First-principles data

Within rev-vdW-DF2, Sc2CI2 in P-3m1 (-1% (0001) biaxial strain) is found to have an energy relative to the unstrained cell of 2.312 meV/atom and a mean in-plane stress, positive in tension of -1.523 GPa.
Within EAM (force field), TiCoNi2 in P4/mmm (-2% (001) biaxial strain) is found to have an energy relative to the unstrained cell of 4.856 meV/atom and a mean in-plane stress, positive in tension of -3.361 GPa.
Cu2InGa4 in C2/m (+3% biaxial strain in the (100) plane, other dimensions held) was studied in GGA-PBEsol (remark: doubtful), where its energy relative to the unstrained cell equals 13.25 meV/atom.
Within Stillinger-Weber (force field), Cd6S2SeTe3 in P3m1 (+2% uniaxial strain along [0001]) is found to have an energy relative to the unstrained cell of 2.786 meV/atom and a uniaxial stress, positive in tension of 1.474 GPa.